Calculated properties

crystal	system	theory	remark	result
SiH2 adsorbed on Si-terminated IrSi(011) (axes b < a < c)	-	rev-vdW-DF2	some starts fell apart, so it may be short-lived	adsorbate net charge from Bader charge analysis 0.75 e; work-function difference between the surface with and without the adsorbate, one adsorbate per 1.57 nm² -0.06 eV; highest-frequency harmonic mode of the adsorbate 2118 cm^-1
surface-bound Ir(c-CCHCHCHCH) on Ir (211)	-	rev-vdW-DF2	-	adsorbate net charge from Bader charge analysis -0.24 e; work-function difference between the surface with and without the adsorbate, one adsorbate per 1.09 nm² -0.74 eV; highest-frequency harmonic mode of the adsorbate 3108 cm^-1
octafluorocyclobutane adsorbed on bare Ti(0001)	coverage 0.84 × 10¹⁴ cm⁻², molecular state	r²SCAN+rVV10	the slab's magnetism is unchecked; the slab's magnetism is probably much exaggerated; at best metastable, as a reacted form is lower in r2SCAN+rVV10; some Bader basins are ill defined	Q_Bader(adsorbate), net -0.12 e
atomic hydrogen on the cobalt/silicon-terminated (100) face of CoSi precovered with silicon at 13.7 atoms/nm²	supercell area of 1.17 nm²	rev-vdW-DF2	-	adsorbate net charge from Bader charge analysis -0.62 e; adsorbate-induced work function change 0.02 eV; highest-frequency harmonic mode of the adsorbate 2039 cm^-1
CCHCC adsorbed on Mo(110)	-	rev-vdW-DF2	-	adsorbate net charge from Bader charge analysis -2.01 e; work-function difference between the surface with and without the adsorbate, one adsorbate per 1.12 nm² -0.03 eV; highest-frequency harmonic mode of the adsorbate 3008 cm^-1
Ru(EtCp)(dmpd) adsorbed on Ru(0001) precovered with 7.5 O per nm²	1.59 nm² cell, dmpd: 2,4-dimethylpentadienyl	rev-vdW-DF2	-	adsorbate net charge from Bader charge analysis 0.47 e; adsorbate-induced work function change -1.75 eV; highest-frequency harmonic mode of the adsorbate 3148 cm^-1
N2H4 adsorbed on a free monolayer of MoS2	coverage 0.72 per nm², intact	r²SCAN+rVV10	-	Q_Bader(adsorbate), net 0.03 e; change in vacuum level on adsorption -0.33 eV
Br adatom on a bare Co(0001) slab	coverage of 1.19 nm⁻²	r²SCAN+rVV10	-	Q_Bader(adsorbate), net -0.46 e; work function shift upon adsorption -0.12 eV; modulus of the adsorbate's Hirshfeld-projected spin magnetic moment 0.09 μ_B
WF6/a-InGaZnO4 with 6.9 surface OH groups per nm²	coverage 0.86 × 10¹⁴ cm⁻², molecular state	r²SCAN+rVV10	one small patch, and a learned potential made the glass; the surface is metastable, as it has a lower form; a bond of the surface opens	Q_Bader(adsorbate), net -0.60 e; change in vacuum level on adsorption 1.12 eV
adsorbed Mo(PF3)2 on β-phase Mo2N(001) with a mixed Mo–N termination	-	rev-vdW-DF2	some starts fell apart, so it may be short-lived	adsorbate net charge from Bader charge analysis -0.78 e; work-function difference between the surface with and without the adsorbate, one adsorbate per 1.08 nm² 0.66 eV; highest-frequency harmonic mode of the adsorbate 793 cm^-1
BH3 adsorbed on hydroxylated α-Al2O3(0001) with 15.3 × 10¹⁴ bridging OH per cm²	coverage 0.73 × 10¹⁴ cm⁻², molecular state	r²SCAN+rVV10	-	Q_Bader(adsorbate), net -0.02 e; change in vacuum level on adsorption 0.63 eV
atomic Cl adsorbed on Si-terminated C54-TiSi2(111) precovered with 17.6 Ti per nm²	supercell area of 1.36 nm²	rev-vdW-DF2	the program warned about an electronic state	adsorbate net charge from Bader charge analysis -0.76 e; adsorbate-induced work function change 0.14 eV; highest-frequency harmonic mode of the adsorbate 230 cm^-1
OH on Cl/Rh(111) at an Cl precoverage of 6.0 atoms/nm²	supercell area of 1.01 nm²	rev-vdW-DF2	-	adsorbate net charge from Bader charge analysis -0.40 e; adsorbate-induced work function change 0.17 eV; highest-frequency harmonic mode of the adsorbate 3538 cm^-1
AlEt3 adsorbed on Si0.5Ge0.5(100)-(2×1), with one H on each dimer atom	coverage 0.82 per nm², intact	r²SCAN+rVV10	one random arrangement of the alloy; at best metastable, as a reacted form is lower in r2SCAN+rVV10	Q_Bader(adsorbate), net -0.01 e; change in vacuum level on adsorption 0.22 eV
HfCl4 on alpha-cristobalite SiO2(101) bearing 4.9 surface NH2 groups per nm²	coverage 0.61 × 10¹⁴ cm⁻², molecular state	r²SCAN+rVV10	the surface is metastable, as it has a lower form	Q_Bader(adsorbate), net -0.12 e; change in vacuum level on adsorption 1.17 eV
CHCHCH(ads) on NiSi(111) with Ni/Si termination	-	rev-vdW-DF2	-	adsorbate net charge from Bader charge analysis -1.87 e; work-function difference between the surface with and without the adsorbate, one adsorbate per 1.16 nm² -0.33 eV; highest-frequency harmonic mode of the adsorbate 3056 cm^-1
adsorbed AlH(CH3)2I on Al-terminated θ-CuAl2(001)	-	rev-vdW-DF2	-	adsorbate net charge from Bader charge analysis -0.84 e; work-function difference between the surface with and without the adsorbate, one adsorbate per 1.46 nm² 0.15 eV; highest-frequency harmonic mode of the adsorbate 3008 cm^-1
β-phase Si3N4(0001) with 6.0 NH2 and 6.0 NH per square nanometre and COS adsorbed on it	coverage 0.67 × 10¹⁴ cm⁻², molecular state	r²SCAN+rVV10	-	Q_Bader(adsorbate), net -0.02 e; change in vacuum level on adsorption 0.12 eV
SiH3Cl adsorbed on bare Cu(111)	coverage 1.14 per nm², intact	r²SCAN+rVV10	at best metastable, as a reacted form is lower in r2SCAN+rVV10	Q_Bader(adsorbate), net -0.18 e; work function shift upon adsorption -0.19 eV
MoCl5 on a distorted clean cubic TaN(100) surface	coverage 0.65 × 10¹⁴ cm⁻², molecular state	r²SCAN+rVV10	the thin slab distorts; the surface is metastable, as it has a lower form	Q_Bader(adsorbate), net -1.62 e; work function shift upon adsorption 1.50 eV; modulus of the adsorbate's Hirshfeld-projected spin magnetic moment 0.81 μ_B
AlMe3 adsorbed on AlN(0001), with OH on three in four of the top Al atoms and H2O on the rest	coverage 1.00 × 10¹⁴ cm⁻², molecular state	r²SCAN+rVV10	the slab has an unscreened polarization field; the surface is metastable, as it has a lower form	Q_Bader(adsorbate), net 0.05 e; change in vacuum level on adsorption 0.78 eV
hexafluorobutadiene adsorbed on a free monolayer of WSe2	coverage 0.66 × 10¹⁴ cm⁻², molecular state	r²SCAN+rVV10	-	Q_Bader(adsorbate), net -0.04 e; change in vacuum level on adsorption -0.06 eV
SiH3(ads) on CoSi2(110) with Co/Si termination	-	rev-vdW-DF2	-	adsorbate net charge from Bader charge analysis 0.01 e; work-function difference between the surface with and without the adsorbate, one adsorbate per 1.21 nm² -0.17 eV; highest-frequency harmonic mode of the adsorbate 2161 cm^-1
HF adsorbed on the clean NiAl(110) surface	coverage 1.08 × 10¹⁴ cm⁻², molecular state	r²SCAN+rVV10	-	Q_Bader(adsorbate), net -0.12 e; work function shift upon adsorption -0.08 eV
TiN(111) with 1 ML O on the next N sites, H on 1/3 of the O, and adsorbed N2	coverage 1.08 × 10¹⁴ cm⁻², molecular state	r²SCAN+rVV10	an idealized termination	Q_Bader(adsorbate), net 0.00 e; work function shift upon adsorption 0.00 eV
Ni(acac) adsorbed on Ni(111)	acac: acetylacetonate	rev-vdW-DF2	-	adsorbate net charge from Bader charge analysis -0.07 e; work-function difference between the surface with and without the adsorbate, one adsorbate per 0.85 nm² -1.31 eV; highest-frequency harmonic mode of the adsorbate 3111 cm^-1
acetone adsorbed on hydroxylated anatase TiO2(001), with 4.7 terminal OH per nm²	coverage 0.78 × 10¹⁴ cm⁻², molecular state	r²SCAN+rVV10	the real surface's reconstruction is left out; at best metastable, as a reacted form is lower in r2SCAN+rVV10	Q_Bader(adsorbate), net 0.06 e; change in vacuum level on adsorption -0.65 eV
SiMe3(NHSiMe3) adsorbed on bare monoclinic HfO2(-111)	coverage 0.76 × 10¹⁴ cm⁻², molecular state	r²SCAN+rVV10	at best metastable, as a reacted form is lower in r2SCAN+rVV10	Q_Bader(adsorbate), net 0.07 e; change in vacuum level on adsorption -0.99 eV
atomic F adsorbed on bare WC(0001), ending in W	coverage of 1.14 nm⁻²	r²SCAN+rVV10	-	Q_Bader(adsorbate), net -0.74 e; work function shift upon adsorption -0.18 eV; modulus of the adsorbate's Hirshfeld-projected spin magnetic moment 0.00 μ_B
atomic H adsorbed on W(110), with half a layer of O in threefold hollows (2×1)	coverage of 0.88 nm⁻²	r²SCAN+rVV10	-	Q_Bader(adsorbate), net -0.43 e; work function shift upon adsorption 0.03 eV; modulus of the adsorbate's Hirshfeld-projected spin magnetic moment 0.00 μ_B
O adatom on a bare Pd(111) slab	coverage of 0.95 nm⁻²	r²SCAN+rVV10	-	Q_Bader(adsorbate), net -0.74 e; work function shift upon adsorption 0.11 eV; modulus of the adsorbate's Hirshfeld-projected spin magnetic moment 0.00 μ_B
Ru(EtCp)2 adsorbed on 4H-SiC(0001), with one OH on each top Si atom	coverage 1.02 per nm², intact	r²SCAN+rVV10	an idealized termination	Q_Bader(adsorbate), net 0.02 e; change in vacuum level on adsorption -0.14 eV